Simulation summary

Calculations on interstitial H in a non-crystalline In-Sn-Zn mixed oxide (In:Sn:Zn = 3:1:2 by moles of metal) (145-atom sample no. 1, Fermi level at the conduction band minimum, against ½H2) with r²SCAN (remark: a learned potential made the glass; not checked against measurements) yield a formation energy at the most stable site (charge +1) of -1.50 eV and a formation energy at the most stable site (charge -1, counting only the hydride at -1) of 1.27 eV.
With DD-PBE0, we obtain for interstitial H in amorphous InGaZnO4 (cooled at 270 K/ps) (168-atom sample no. 3, Fermi level at the conduction band minimum, against ½H2) (remark: a learned potential made the glass; not checked against measurements; includes a lasting rearrangement of the glass) a formation energy at the most stable site (charge -1, as a hydroxyl beside two trapped electrons) of -0.34 eV.
Calculations on oxygen vacancy (V_O) in amorphous indium gallium zinc oxide with In:Ga:Zn = 2:3:1 (174-atom sample no. 8, Fermi level at the conduction band minimum, against ½O2) with DD-PBE0 (remark: a learned potential made the glass; not checked against measurements) yield a formation energy at the most stable site (charge 0) of 2.36 eV.
With DD-PBE0, we obtain for oxygen vacancy (V_O) in amorphous indium zinc oxide with In:Zn = 1:3 (153-atom sample no. 5, Fermi level at the conduction band minimum, against ½O2) (remark: a learned potential made the glass; not checked against measurements) a formation energy at the most stable site (charge +2) of 2.73 eV and a formation energy at the most stable site (charge 0) of 2.12 eV.
With HSE06, we obtain for interstitial H in a non-crystalline In-Ga-Zn mixed oxide (In:Ga:Zn = 1:4:1 by moles of metal) (174-atom sample no. 8, Fermi level at the conduction band minimum, against ½H2) (remark: a learned potential made the glass; not checked against measurements) a formation energy at the most stable site (charge +1) of -0.72 eV and a formation energy at the most stable site (charge -1, counting only the hydride at -1) of 0.44 eV.
With HSE06 (relaxed in HSE06), we obtain for interstitial H in a non-crystalline In-Ga-Zn mixed oxide (In:Ga:Zn = 1:1:2 by moles of metal) (162-atom sample no. 4, Fermi level at the conduction band minimum, against ½H2) (remark: a learned potential made the glass; not checked against measurements; includes a lasting rearrangement of the glass) a formation energy at the most stable site (charge -1, as a hydroxyl beside two trapped electrons) of -0.43 eV.
Calculations on oxygen vacancy (V_O) in amorphous gallium zinc oxide with Ga:Zn = 2:1 (mean over samples, Fermi level at the conduction band minimum, against ½O2) with r²SCAN (remark: a learned potential made the glass; not checked against measurements) yield a formation energy at the most stable site (charge +2) of 3.03 eV and a formation energy at the most stable site (charge 0) of 2.93 eV.
With r²SCAN, we obtain for interstitial H in a non-crystalline In-Ga-Zn mixed oxide (In:Ga:Zn = 4:1:1 by moles of metal) (174-atom sample no. 1, Fermi level at the conduction band minimum, against ½H2) (remark: a learned potential made the glass; not checked against measurements; the trap may ionise in a larger cell; includes a lasting rearrangement of the glass) a formation energy at the most stable site (charge -1, as a hydroxyl beside two trapped electrons) of 0.43 eV.